First-principles data

Within SevenNet-0 (machine-learned potential), the (10-10) surface of Sr2CdO3 (P-3m1) (12.3 Å film) is found to have a γ_surf of 1.05 J/m^2. Within PET-OMat-S (machine-learned potential), the (110) facet of palladium nickel telluride (Pd2NiTe2) (No. 72) (10.9 Å thick film) is found to have a γ_surf of 0.69 J/m^2. The (100) surface of In2MnTeO8 (Cmmm) (9.9 Å film) was studied in LDA+U (remark: doubtful: it includes the strain energy of another functional's geometry), where its γ_surf equals 1.85 J/m^2. The (001) facet of palladium tin sulfide (PdSnS) (No. 198) (6.1 Å thick film) was studied in SCAN+rVV10 (remark: doubtful: it includes the strain energy of another functional's geometry), where its γ_surf equals 0.87 J/m^2. The (110) surface of Y3PdZn2 (P4/mmm) (5.0 Å film) was studied in DFT-PBEsol, where its γ_surf equals 1.21 J/m^2. The (110) surface of KVCl6 (F-43m) (13.6 Å film) was studied in DFT-r2SCAN, where its γ_surf equals 0.06 J/m^2. Within r²SCAN+rVV10, the (110) surface of LaCoPdSb2 (P4/nmm) (9.0 Å film) is found to have a γ_surf of 1.20 J/m^2. Within DFT-HSE06, the (001) facet of barium zinc chloride (BaZnCl4) (No. 60) (3.4 Å thick film) is found to have a γ_surf of 0.19 J/m^2. The (11-20) facet of intermetallic Sc2Zr3Zn2 (No. 160) (4.8 Å thick film) was studied in DFT-r2SCAN, where its γ_surf equals 1.48 J/m^2. The (110) surface of MgYAu2 (P4/mmm) (4.8 Å film) was studied in DFT-HSE06 (remark: doubtful: it includes the strain energy of another functional's geometry), where its γ_surf equals 0.88 J/m^2. The (100) facet of cesium copper tribromide (CsCuBr3) (No. 139) (3.7 Å thick film) was studied in PET-OMat-S (machine-learned potential), where its γ_surf equals 0.11 J/m^2. The (001) facet of intermetallic LaNiAu2 (No. 63) (7.5 Å thick film) was studied in PET-OMat-S (machine-learned potential), where its γ_surf equals 1.04 J/m^2. The (110) facet of BaScAgS2Se (No. 63) (11.5 Å thick film) was studied in DFT-PBEsol, where its γ_surf equals 0.48 J/m^2. Within MACE-MPA-0+D3(BJ) (machine-learned potential), the (010) facet of magnesium orthogermanate (Mg2GeO4) (No. 55) (4.5 Å thick film) is found to have a γ_surf of 1.79 J/m^2. The (101) surface of MgSc3Au2 (P4/mmm) (13.0 Å film) was studied in DFT-HSE06 (remark: doubtful: it includes the strain energy of another functional's geometry), where its γ_surf equals 1.38 J/m^2. Within mBEEF, the (110) facet of Heusler YPd2Sn (7.1 Å thick film) (remark: doubtful: it includes the strain energy of another functional's geometry) is found to have a γ_surf of 0.98 J/m^2. Within DFT-HSE06, the (10-10) facet of intermetallic Ca2Pd4InSn (No. 164) (11.8 Å thick film) (remark: doubtful: it includes the strain energy of another functional's geometry) is found to have a γ_surf of 1.11 J/m^2. Within r²SCAN+rVV10, the (110) facet of Zr4VCN4 (No. 107) (9.0 Å thick film) (remark: doubtful: it includes the strain energy of another functional's geometry) is found to have a γ_surf of 1.76 J/m^2. The (001) facet of tantalum tungsten oxide (Ta2WO6) (No. 136) (12.7 Å thick film) was studied in DFT-PBEsol, where its γ_surf equals 2.04 J/m^2. Within DFT-HSE06, the (110) facet of cesium iridium hydride (Cs3IrH6) (No. 225) (9.5 Å thick film) is found to have a γ_surf of 0.30 J/m^2. The (001) surface of Ba5As2 (C2/c) (8.6 Å film) was studied in DFT-PBEsol, where its γ_surf equals 0.47 J/m^2. The (100) facet of Ti6CN2O3 (No. 12) (19.1 Å thick film) was studied in DFT-PBEsol, where its γ_surf equals 1.47 J/m^2. The (100) facet of In4AlP2Sb3 (No. 5) (14.6 Å thick film) was studied in PBEsol+D3 (remark: doubtful: it includes the strain energy of another functional's geometry), where its γ_surf equals 0.85 J/m^2. Within HSE12s, the (100) facet of intermetallic Au8In (No. 12) (8.6 Å thick film) (remark: doubtful: it includes the strain energy of another functional's geometry) is found to have a γ_surf of 0.95 J/m^2. The (10-10) facet of intermetallic LaRh2 (No. 194) (9.3 Å thick film) was studied in DFT-PBEsol, where its γ_surf equals 1.59 J/m^2. Within vdW-DF3-opt1, the (100) surface of Ba3Sn2 (P43212) (9.8 Å film) (remark: doubtful: it includes the strain energy of another functional's geometry) is found to have a γ_surf of 0.67 J/m^2. The (100) surface of Ruddlesden-Popper Ba2ZrO4 (I4/mmm) (6.3 Å film) was studied in DFT-r2SCAN, where its γ_surf equals 1.04 J/m^2. Within DFT-PBEsol, the (110) facet of intermetallic Zr3Fe2Cu (No. 123) (8.8 Å thick film) is found to have a γ_surf of 1.86 J/m^2. Within DFT-PBEsol, the (11-20) surface of Ga3B2NP4 (R3m) (5.2 Å film) is found to have a γ_surf of 0.98 J/m^2. The (110) facet of chalcopyrite CdSiSb2 (9.0 Å thick film) was studied in DFT-HSE06, where its γ_surf equals 0.49 J/m^2. Within DFT-HSE06, the (100) surface of Ba2HgPSb (P21/m) (7.6 Å film) is found to have a γ_surf of 0.29 J/m^2. Within DFT-r2SCAN, the (11-20) facet of hafnium sulfide (Hf2S3) (No. 148) (6.1 Å thick film) is found to have a γ_surf of 0.94 J/m^2.